Calculated properties

The (11-20) surface of TeO3 (R-3c) was studied in r²SCAN+rVV10, where its surface energy equals 1.6 J m⁻².
Within r²SCAN+rVV10, In3S6Sc (P-4m2, No. 115) is found to have a net magnetic moment μ of 0.0 μB per atom.
Within DFT-r2SCAN, NRuSc (P4/mmm, No. 123) is found to have a highest magnetic moment on any atom of 1.06 Bohr magnetons, a magnetisation μ_0M of 0.00 T, a Fermi-level spin polarization magnitude of 0.00 % and an energy of the lowest non-ferromagnetic order relative to the ferromagnetic state of -42 meV per magnetic atom.
Within DFT-r2SCAN, Cu2ZnO2 (Ibam) is found to have a formation energy of -0.8 eV/atom.
Within r²SCAN+rVV10, O2SeZn3 (P21, No. 4) (treated as non-magnetic) is found to have a crystallographic density D_x of 5.56 g/cc and an energy of cohesion of 3.54 eV/atom.
Ge5SiSn (P-1, No. 2) was studied in DFT-r2SCAN, where its formation energy equals 0.0 eV/atom.
GeTe (R-3m, No. 166) was studied in r²SCAN+rVV10, where its theoretical band gap E_g equals 0.0 eV. In experiments on GeTe (R3m), the optical gap is 0.5 eV.
Within DFT-r2SCAN, Ge3MoSr3V2 (Pmm2, No. 25) is found to have an average volume per atom of 24 Å3/atom.
Nb2CN (P63/mmc) was studied in DFT-PBEsol, where its crystallographic density D_x equals 8.11 g/cc, its formation energy with respect to competing phases equals 11 meV atom⁻¹ and its N(E_F) equals 0.23 per eV per atom.
MgMn2P4Rh2 (P21/m, No. 11) was studied in r²SCAN+rVV10, where its average volume per atom equals 14 Å3/atom.
Within HSE06 with spin-orbit coupling, Bi2Sn3Te3 (Pm-3m, No. 221) is found to have a SOC-included electronic gap at the HSE06 level of 0.00 eV.
CoNi2Cu2 (R-3m) was studied in DFT-PBEsol, where its incompressibility equals 206 GPa.
At3O4P (P-1, No. 2) was studied in r²SCAN+rVV10, where its formation energy equals -1.1 eV/atom.
Within HSE06 under pressure (with r²SCAN's cells and pressures), Cu3AsO4 (I-42m) is found to have a change in the lowest direct HSE06 energy gap per unit volumetric strain of 0.35 eV.
the GeH6K2(2 1 1) surface (Fm-3m, No. 225) was studied in DFT-r2SCAN, where its ionization potential equals 4.2 eV.
BeH6Rb2Sr (C2/m, No. 12) was studied in DFT-r2SCAN, where its crystallographic density D_x equals 2.63 g/cc, its formation energy with respect to competing phases equals 76 meV atom⁻¹ and its energy of cohesion equals 2.49 eV/atom.
MgNi5As4 (C2) was studied in r²SCAN+rVV10, where its formation energy equals -0.3 eV/atom.
Ni2HfZrS6 (P2/m) was studied in r²SCAN+rVV10, where its net magnetic moment μ equals 0.0 μB per atom.
KNiSb (Cmcm, No. 63) was studied in DFT-r2SCAN, where its incompressibility equals 24 GPa.
Within r²SCAN+U, Mg6Mo2O9 (C2/m, No. 12) is found to have a highest magnetic moment on any atom of 1.67 Bohr magnetons and a magnetisation μ_0M of 0.00 T.
Within r²SCAN+rVV10, CrNbS2 (Pc, No. 7) is found to have a magnetization allowing for noncollinear spins of 0.00 T and an energy of the FM state above the lowest magnetic order (collinear or noncollinear) of 278 meV per magnetic atom.
Within DFT-r2SCAN, BeH7KOs (C2221, No. 20) is found to have a net magnetic moment μ of 0.0 μB per atom.
The (101) surface of Lu3CuO6 (Ibca) was studied in r²SCAN+U (remark: may be polar), where its surface energy equals 1.4 J m⁻².
Within DFT-r2SCAN, Ga3MoZr (P6222, No. 180) is found to have a crystallographic density D_x of 7.88 g/cc, a formation energy with respect to competing phases of 107 meV atom⁻¹, an energy of cohesion of 4.32 eV/atom and a N(E_F) of 0.40 per eV per atom.